Calculated properties

According to HSE06 on r2SCAN geometries, an O atom (bonded to 2 In and 2 Ga at 2.00 to 2.25 Å) in amorphous In-Ga-Zn-O (In:Ga:Zn = 1:2:1) (defect-free, melt-quenched sample 2) (remark: such values missed their lab check; a learned potential made the glass) has a ¹⁷O NMR quadrupolar coupling parameter C_Q of 3.43 MHz. At the HSE06 on r2SCAN geometries level, an O atom (bonded to 3 In and 1 Ga; 2.39 Å from the defect) at an O vacancy (charge +2; the missing O was bonded to 3 In and 1 Ga; nearest metals Ga at 2.1 Å, In at 2.3 Å, In at 2.6 Å, In at 2.6 Å and Ga at 3.3 Å) in a-InGaZnO4 at a low density of 5.53 g/cm³ (remark: such values missed their lab check; a learned potential made the glass; includes a lasting rearrangement of the glass) shows a ¹⁷O NMR quadrupolar coupling parameter C_Q of 1.02 MHz. According to HSE06 on r2SCAN geometries, an O atom (bonded to 3 Ga; 2.87 Å from the defect) at an O vacancy holding two H (charge 0; as two H on metals; the missing O was bonded to 1 Ga and 3 Zn; nearest metals Ga at 1.9 Å, Zn at 2.0 Å, Zn at 2.0 Å, Zn at 2.3 Å and Ga at 3.4 Å) in amorphous In-Ga-Zn-O (In:Ga:Zn = 1:3:6) (remark: such values missed their lab check; a learned potential made the glass) has a ¹⁷O NMR quadrupolar coupling parameter C_Q of 6.20 MHz. According to LAK on r2SCAN geometries, an O atom (bonded to 2 In and 1 Ga; 2.99 Å from the defect) at an O vacancy holding two H (charge +2; as one H on metal and a hydroxyl; the missing O was bonded to 1 In and 2 Ga; nearest metals Ga at 1.8 Å, Ga at 1.9 Å, In at 2.4 Å, Ga at 3.4 Å and In at 3.8 Å) in indium gallium oxide (amorphous, 1 In per 1 Ga) (remark: such values missed their lab check; a learned potential made the glass) has a ¹⁷O NMR quadrupolar coupling parameter C_Q of 5.25 MHz. At the LAK on r2SCAN geometries level, an O atom (bonded to 2 In and 1 Zn; to 4 In without the defect; 1.78 Å from the defect) at an O vacancy (charge +2; the missing O was bonded to 3 In and 1 Zn; nearest metals Zn at 1.9 Å, In at 1.9 Å, In at 2.6 Å, In at 2.9 Å and In at 3.0 Å) in amorphous In-Ga-Zn-O (In:Ga:Zn = 3:1:2) (remark: such values missed their lab check; a learned potential made the glass) shows a ¹⁷O NMR quadrupolar coupling parameter C_Q of -2.95 MHz. According to DFT-r2SCAN, an O atom (bonded to 1 In, 1 Ga and 2 Zn; 3.67 Å from the defect) at interstitial H (charge -1; as a hydroxyl; nearest metals Ga at 2.3 Å, Zn at 2.6 Å, Ga at 2.7 Å, Zn at 2.9 Å and Zn at 3.3 Å) in amorphous In-Ga-Zn-O (In:Ga:Zn = 1:3:2) (remark: such values missed their lab check; a learned potential made the glass; metals trap two of the electrons, and in HSE06 such forms are almost never as stable as charge +1) has a ¹⁷O NMR quadrupolar coupling parameter C_Q of -2.71 MHz and an electric field gradient asymmetry parameter of 0.58. At the HSE06 on r2SCAN geometries level, an O atom (bonded to 3 In at 2.10 to 2.13 Å) in In2O3 in the amorphous state (defect-free, melt-quenched sample 1) (remark: such values missed their lab check; a learned potential made the glass) shows a ¹⁷O NMR quadrupolar coupling parameter C_Q of 4.54 MHz. At the DFT-r2SCAN level, an O atom (bonded to 3 In and 1 Zn; 2.96 Å from the defect) at an O vacancy holding one H (charge -1; as H on metal; the missing O was bonded to 3 In and 1 Zn; nearest metals Ga at 1.7 Å, In at 1.7 Å, In at 2.5 Å, In at 2.9 Å and Zn at 3.2 Å) in amorphous In-Ga-Zn-O (In:Ga:Zn = 4:1:1) (remark: such values missed their lab check; a learned potential made the glass; metals trap two of the electrons, and in HSE06 such forms are almost never as stable as charge +1) shows a ¹⁷O NMR quadrupolar coupling parameter C_Q of 2.08 MHz and an electric field gradient asymmetry parameter of 0.42. According to DFT-r2SCAN, an O atom (bonded to 2 In and 2 Zn; to 2 In and 1 Zn without the defect; 2.79 Å from the defect) at interstitial H (charge -1; as H on metal; nearest metals Zn at 1.7 Å, In at 1.9 Å, Zn at 2.3 Å, In at 2.7 Å and In at 3.3 Å) in amorphous In-Ga-Zn oxide (In:Ga:Zn = 3:1:1) (remark: such values missed their lab check; a learned potential made the glass; usually not the lowest form at this charge; includes a lasting rearrangement of the glass) has a ¹⁷O NMR quadrupolar coupling parameter C_Q of 2.84 MHz and an electric field gradient asymmetry parameter of 0.46. According to DFT-r2SCAN, an O atom (neighbours Ga at 1.82 Å (which has 4 O), Ga at 1.89 Å (4 O), Zn at 1.93 Å (4 O); 3.48 Å from the defect) at interstitial H (charge -1; as H on metal; nearest metals Zn at 1.7 Å, Zn at 1.7 Å, Zn at 2.8 Å, Ga at 2.8 Å and Zn at 3.1 Å) in gallium zinc oxide (amorphous, 1 Ga per 2 Zn) (remark: such values missed their lab check; a learned potential made the glass; usually not the lowest form at this charge) has a ¹⁷O NMR quadrupolar coupling parameter C_Q of 6.03 MHz and an electric field gradient asymmetry parameter of 0.28. According to DFT-r2SCAN, an O atom (bonded to 2 In and 2 Zn; 3.24 Å from the defect) at an O vacancy (charge 0; the missing O was bonded to 3 In and 1 Zn; nearest metals In at 2.0 Å, In at 2.4 Å, Zn at 2.6 Å, In at 2.8 Å and Zn at 3.4 Å) in amorphous In-Zn oxide (In:Zn = 1:1) (remark: such values missed their lab check; a learned potential made the glass) has a ¹⁷O NMR quadrupolar coupling parameter C_Q of 2.23 MHz and an electric field gradient asymmetry parameter of 0.80. At the HSE06 on r2SCAN geometries level, an O atom (bonded to 3 Ga at 1.84 to 1.90 Å) (the lower in coupling of 2 such) in Ga2O3 in the amorphous state (defect-free, melt-quenched sample 1) (remark: such values missed their lab check; a learned potential made the glass) shows a ¹⁷O NMR quadrupolar coupling parameter C_Q of 3.79 MHz. At the LAK on r2SCAN geometries level, an O atom (bonded to 1 In, 1 Ga and 2 Zn; 3.24 Å from the defect) at interstitial H (charge +1; as a hydroxyl; nearest metals Zn at 2.3 Å, Zn at 2.5 Å, In at 2.7 Å, Ga at 2.9 Å and Ga at 3.0 Å) in amorphous In-Ga-Zn oxide (In:Ga:Zn = 2:2:1) (remark: such values missed their lab check; a learned potential made the glass; includes a lasting rearrangement of the glass) shows a ¹⁷O NMR quadrupolar coupling parameter C_Q of 1.85 MHz. At the LAK on r2SCAN geometries level, an O atom (bonded to 3 Ga at 1.85 to 1.98 Å) in indium gallium oxide (amorphous, 1 In per 2 Ga) (defect-free, melt-quenched sample 2) (remark: such values missed their lab check; a learned potential made the glass) shows a ¹⁷O NMR quadrupolar coupling parameter C_Q of 6.13 MHz. According to LAK on r2SCAN geometries, an O atom (bonded to 4 In; 2.40 Å from the defect) at an O vacancy holding two H (charge 0; as two H on metals; the missing O was bonded to 4 In; nearest metals In at 2.1 Å, In at 2.2 Å, In at 2.7 Å, In at 3.0 Å and In at 3.5 Å) in amorphous In-Zn oxide (In:Zn = 2:1) (remark: such values missed their lab check; a learned potential made the glass; the structure isn't a minimum in HSE06) has a ¹⁷O NMR quadrupolar coupling parameter C_Q of -1.73 MHz. According to DFT-r2SCAN, an O atom (bonded to 3 In; to 4 In without the defect; 2.77 Å from the defect) at interstitial H (charge -1; as a hydroxyl; nearest metals In at 2.4 Å, In at 2.6 Å, In at 2.6 Å, In at 2.9 Å and In at 3.0 Å) in indium zinc oxide (amorphous, 5 In per 1 Zn) (remark: such values missed their lab check; a learned potential made the glass; it may ionize in a larger cell; metals trap two of the electrons, and in HSE06 such forms are almost never as stable as charge +1; includes a lasting rearrangement of the glass; the sign means little, as η is near 1) has a ¹⁷O NMR quadrupolar coupling parameter C_Q of 4.31 MHz and an electric field gradient asymmetry parameter of 0.92.